GGA-PBEsol run on platinum grain-boundary diffusion along the CSL Σ5 (310)[001] symmetric tilt boundary in face-centred cubic rhodium (remark: the same calculation in r2SCAN missed its lab check) finished: migration energy of the Pt–vacancy pair on Rh sites along [001] = 1.14 eV, migration energy of the Pt–vacancy pair on Rh sites along [1-30] = 1.16 eV, energy barrier for Pt interstitial or interstitialcy migration along [1-30] = 0.62 eV
rev-vdW-DF2 run on WO2F* on Si-terminated tetragonal WSi2(112) with O* preadsorbed at 4.8 nm⁻², 1.24 nm² cell (remark: this method missed its lab check on clean surfaces; the surface itself rearranges) finished: adsorption energy E_ads (negative = bound) = -4.29 eV, ΔE_ads relative to the clean surface (positive = weaker adsorption) = 0.33 eV
PBEsol on HSE06 geometries run on AlN, Ta atom occupying an Al lattice site, charge +1, spin 1/2, about Cs symmetry, nucleus: Al with 4 N at 1.88 to 1.91 Å, 3.26 Å from the atom with the most spin (remark: the isotropic part lacks core polarization) finished: isotropic component of the aluminum-27 hyperfine interaction = 29.8 MHz, ²⁷Al anisotropic hyperfine constant b (A∥ = a + 2b) = 2.43 MHz
PBEsol on HSE06 geometries run on diamond-cubic Ge [Fd-3m], interstitial Co, at the measured lattice, charge +1, spin 1, about Td symmetry, nucleus: Ge with 4 Ge at 2.45 to 2.49 Å and 1 Co at 2.85 Å, 2.85 Å from the atom with the most spin, mean of 6 alike finished: spin density integrated over the atom's Voronoi cell = 0.002 electrons
r²SCAN run on MgZn7Se8 [F-43m], C on Se's site, an ordered alloy, on the 16e site with 3 Zn + 1 Mg neighbours at a mean 2.47 Å (remark: the spin is unsure) finished: number of unpaired electrons in the +2 charge state = 2, number of unpaired electrons in the +1 charge state = 1, number of unpaired electrons in the -1 charge state = 1, number of unpaired electrons in the -2 charge state = 0.0, C site-projected magnetic moment inside the PAW augmentation sphere, defect charge +2 = 0.52 μB, C site-projected magnetic moment inside the PAW augmentation sphere, defect charge +1 = 0.34 μB
optB86b-vdW on r²SCAN geometries run on NbC [Fm-3m], Mg on Nb's site (remark: not checked against measurements) finished: Mg impurity formation energy, referenced to bulk Mg and bulk Nb = 1.83 eV
ωB97M-V/SMD//B3LYP-D4 run on Ga–Sb bond scission in GaCl2(H2O)-SbH2, a molecular model of GaSb, via acidic hydrolysis with H3O⁺ in water, 3 further explicit waters, etchant at 1 mol/L, hydrolysis (remark: this method missed its lab check; the vibrations don't confirm a saddle; includes the metal's uptake of water; the metal may hold too few waters) finished: G(TS2) − G(separated reactants) for the Ga–Sb bond-breaking step at 25 °C = 45.1 kJ mol⁻¹
DD-r²SCAN run on Si, Te on a lattice site adjacent to Pt on a lattice site, net spin 0 μB at charge +2 and 1 μB at charge +1 (remark: such values missed their lab check) finished: photoluminescence linewidth at 0 K for recombination of a conduction-band electron with the defect in charge state +2 = 0.11 eV